crystal & symmetry & system & theory & result & measured \\
\hline
LuPdAs & P63mc & - & DFT (r2SCAN) & theoretical density 10.42 g/cm^3; ΔE vs. competing phases 72 meV atom⁻¹; E_coh 4.95 eV/atom; total density of states (TDOS) at EF 0.05 per eV per atom & - \\
ordered Ga0.5Al0.5As & R3m, #160 & - & r2SCAN+rVV10 & net spin moment 0.00 μ_B/atom & - \\
Nb4AlGeC2 & P-6m2, #187 & - & DFT (r2SCAN) & calculated VBM–CBM gap 0.00 eV & - \\
NaMgF3 & Cmcm & - & DFT (r2SCAN) & electronic dielectric constant 1.92; lowest optical phonon frequency at Γ 110 cm-1; highest optical phonon frequency for q → 0 including the nonanalytic term 604 cm-1 & - \\
anatase HfO2 & I41/amd & no spin & DFT (r2SCAN) & formation enthalpy -3.77 eV/atom & HfO2 (phase not stated): formation enthalpy -1120 kJ/mol (298 K) \\
HfSeS & P-3m1, #164 & temperature: 300 & Boltzmann equation in PET-MAD (on a structure that the potential relaxed and DFT didn't) & average phonon thermal conductivity at 300 K from Boltzmann transport with an ML potential 8.30 W m⁻¹ K⁻¹; MLIP-BTE lattice thermal conductivity κL in the best-conducting direction at 300 K 12.10 W m⁻¹ K⁻¹; MLIP-BTE phonon thermal conductivity at 300 K, minimised over all directions 0.70 W m⁻¹ K⁻¹; MLIP-based Boltzmann-transport lattice thermal conductivity anisotropy (highest/lowest direction) at 300 K 17.20; average lattice thermal conductivity without isotope scattering at 300 K from the Boltzmann transport equation with a machine-learned interatomic potential 8.40 W m⁻¹ K⁻¹; average phonon linewidth as a percentage of frequency at 300 K from a BTE calculation with a machine learning potential (MLP) 2.8 % & - \\
Lu3B2N2 & R-3m & - & DFT (r2SCAN) & solar absorptance of a flat surface 65 %; plasmonic quality factor −ε1/ε2 at 633 nm 0.00; reflectance R at λ = 633 nm 31 %; visible light transmittance of a film 10 nm thick 46 % & - \\
BaPd2Sn2 & P4/nmm & - & r2SCAN, for the best-conducting or the mean polarisation & energy ħω_pl of the lowest plasma resonance (highest-conductivity or mean polarisation) 11.34 eV & - \\